Experimentally, Ag3Sn (Pmmn) has a linear thermal expansion coefficient of 21 10⁻⁶/K (298 to 333 K). ε-Ag3Sn in Pmmn was studied in r2SCAN, where its αV/3 at 300 K (r2SCAN, full QHA) equals 30.2 ×10⁻⁶ K⁻¹, its absolute ratio of negative- to positive-Grüneisen mode contributions to thermal expansion at 300 K, calculated with r²SCAN equals 0.0 % and its product of the modulus of elasticity E and the squared mean coefficient of linear thermal expansion at 300 K from r²SCAN equals 41.1 J/(m³ K²).

Within r2SCAN, fully quasi-harmonic, PaTc₂Zr in No. 225 is found to have an αV/3 at 300 K (r2SCAN, full QHA) of 6.3 ×10⁻⁶ K⁻¹.

Within r2SCAN, ErGa₂ in No. 191 is found to have an αV/3 at 300 K (r2SCAN, full QHA) of 13.9 ×10⁻⁶ K⁻¹, an absolute ratio of negative- to positive-Grüneisen mode contributions to thermal expansion at 300 K, calculated with r²SCAN of 0.0 % and an adiabatic compression heating coefficient at 300 K calculated with the r²SCAN functional of 5.9 K/GPa.

Within r2SCAN, Co₄Fe₅Si₃ in No. 156 is found to have an αV/3 at 300 K (r2SCAN, full QHA) of 9.7 ×10⁻⁶ K⁻¹ and an absolute ratio of negative- to positive-Grüneisen mode contributions to thermal expansion at 300 K, calculated with r²SCAN of 0.0 %.

LaNaS₂ in No. 166 was studied in r2SCAN, where its αV/3 at 300 K (r2SCAN, full QHA) equals 21.7 ×10⁻⁶ K⁻¹ and its absolute ratio of negative- to positive-Grüneisen mode contributions to thermal expansion at 300 K, calculated with r²SCAN equals 1 %.

monoclinic AlNbO4 in C2/m was studied in r2SCAN, fully quasi-harmonic, where its αV/3 at 300 K (r2SCAN, full QHA) equals 3.6 ×10⁻⁶ K⁻¹.

CoP₃ in No. 204 was studied in r2SCAN, where its αV/3 at 300 K (r2SCAN, full QHA) equals 6.0 ×10⁻⁶ K⁻¹ and its absolute ratio of negative- to positive-Grüneisen mode contributions to thermal expansion at 300 K, calculated with r²SCAN equals 0.0 %.

Experiment gives AlP (F-43m) a linear thermal expansion coefficient of 4.5 10⁻⁶/K (300 K). Within r2SCAN, fully quasi-harmonic, wurtzite AlP in P63mc is found to have an αV/3 at 300 K (r2SCAN, full QHA) of 3.5 ×10⁻⁶ K⁻¹.

tetragonal C₂La was studied in r2SCAN, fully quasi-harmonic, where its αV/3 at 300 K (r2SCAN, full QHA) equals 10.2 ×10⁻⁶ K⁻¹.

LaBN2 in R-3m was studied in r2SCAN, fully quasi-harmonic, where its αV/3 at 300 K (r2SCAN, full QHA) equals 5.3 ×10⁻⁶ K⁻¹.

InLaLi₂ in No. 225 was studied in r2SCAN, where its αV/3 at 300 K (r2SCAN, full QHA) equals 22.2 ×10⁻⁶ K⁻¹ and its absolute ratio of negative- to positive-Grüneisen mode contributions to thermal expansion at 300 K, calculated with r²SCAN equals 0.0 %.

Within r2SCAN, fully quasi-harmonic, B₂BaHfO₆ in No. 148 is found to have an αV/3 at 300 K (r2SCAN, full QHA) of 4.6 ×10⁻⁶ K⁻¹.